Calculated properties

Tl2PbGe2Te4 (C2/m, #12) was studied in DFT-HSE06, where its calculated E_g (direct) equals 1.078 eV.